| compound | space group | functional | remark | result |
|---|---|---|---|---|
| Cu3AuF8 | C2/m | HSE06+D3(BJ) | not the ground state | highest zone-centre vibration of the computed cell 563.8 cm⁻¹; largest spin moment on one atom 0.840 μB; energy of mixing from AuF2 and CuF2 in the Cmce structure -8.585 meV/atom |
| Sr2AgAuO4 | C2/m | r2SCAN+D4 | - | highest zone-centre vibration of the computed cell 554.2 cm⁻¹; energy of mixing from SrAuO2 and SrAgO2 in the C2/m structure 26.20 meV/atom |
| Na2ZnSnS4 | #121 | DFT-HSE06 | - | highest zone-centre vibration of the computed cell 349.1 cm⁻¹ |
| Sc2TeSe3 | #1 | DFT-PBEsol | - | highest zone-centre vibration of the computed cell 280.4 cm⁻¹; energy of mixing from ScSe2 and ScTe2 in the C2/m structure 14.49 meV/atom |